DFT (r2SCAN) predicts that Tl2Ta2O7 (space group Fd-3m) has a density of 9.78 g/cc, a ΔE vs. competing phases of 48 meV per atom, a cohesive energy per atom of 5.90 eV per atom and a DOS(EF) of 0.04 per eV per atom. HSE (33% exact exchange) defect energies in mass action gives ZnTe doped to 10^18.06 cm⁻³ with arsenic, grown at 1000 °C in 10^−1 bar of hydrogen with the anion chemical potential a fraction 0.48 of the way from the anion-poor to the anion-rich limit, and subsequently annealed at 500 °C a base-10 logarithm of the hole concentration per cm³ of 17.91 and a log10 of the compensating charge concentration in cm⁻³ of 13.46. RPBE with the computational hydrogen electrode gives the +2% strained Pd3Cu/Ir(111) surface an overpotential for the oxygen reduction reaction of 0.965 V. DFT (r2SCAN) gives Ti4Rh2Ga16H (space group I4mm) (non-spin-polarized) a density of 7.18 g/cc, a cohesive energy per atom of 3.71 eV per atom and a DOS(EF) of 0.353 per eV per atom. DFT (r2SCAN) gives the (111) facet of OsAl12 (space group Im-3) a specific surface energy of 1.13 J m⁻². hybrid DFT (HSE06) gives CaAl2Si2-type BaMg2As2 (space group P-3m1) an average volume per atom of 27.0 Å^3/atom. an optimally tuned hybrid (PBE-based) predicts that YLF (yttrium lithium fluoride) has a tuned amount of Fock exchange in the short range of 44.8 % and a spatial spread of the Wannier orbital on which the hybrid functional is tuned of 0.59 Å². r2SCAN predicts that SnS doped to 10^18.46 cm⁻³ with sodium and grown at 250 °C with the anion chemical potential a fraction 1 of the way from the anion-poor to the anion-rich limit (remark: in holes, at the solubility limit) has a common logarithm of the doping limit per cubic centimetre of 19.96. DFT (r2SCAN) gives CsLiMoO4 (lithium cesium molybdate) (space group I-4) an electron self-trapping energy of 1.00 eV, an energy of the self-trapped electron level below the conduction band edge of 2.24 eV and a depth of the self-trapped electron level on Mo of 2.24 eV. DFT (r2SCAN) predicts that Hf8N9 (space group R-3m) has an average volume per atom of 11.9 Å^3/atom. DFT (r2SCAN) gives TiCoNi2 (space group P4/mmm) a highest magnetic moment on any atom of 0.95 Bohr magnetons, a net magnetization of 0.22 T, an absolute value of the spin polarization at EF of 87 % and a ferromagnetic stabilization energy relative to the lowest competing magnetic order of 58 meV per magnetic atom. DFT (r2SCAN) predicts that NaGaF4 (space group Cmcm) has a formation energy per atom of -2.96 eV per atom.